DFT results

r2SCAN+rVV10 run on Cd2PO5H in P-1, #2 finished: total magnetic moment per atom = 0.00 μ_B/atom
VASP (PBEsol with hybrid band edges) run on Al-doped Ge (10^17.9 cm⁻³) grown at 750 °C finished: log10 of the free hole concentration p in cm⁻³ = 17.90, acceptor level EA = 0.00694 eV, supersaturation Δμ = -0.895 eV
DFT (r2SCAN) run on ZrHfO2 in P-6, #174 finished: E_f = -2.84 eV/atom
hybrid DFT (HSE06) run on GaGe14VO32 in Cm, #8 finished: bandgap calculated with spin–orbit coupling (SOC) = 2.37 eV
DFT (r2SCAN) run on NiNbGe in Pnma, #62 finished: cell volume per atom = 14.1 Å^3/atom
RPBE run on SnIn2Rh2 in P-3m1, #164, (0001) surface finished: RPBE adsorption energy of C = 3.98 eV, CH3 adsorption energy (RPBE) = 0.97 eV, RPBE ΔΔE_ads (C − CH3) = 3.02 eV
RPBE run on Re2P in Pnma, (101) surface finished: RPBE adsorption energy of N = -0.92 eV
DFT (r2SCAN) run on Ga2NiSr in Cmcm, #63 finished: E_f = -0.49 eV/atom